1. Sc2Ni3ZnSb3 [Imm2]: r²SCAN+rVV10 magnetic moment 0.00 μB/atom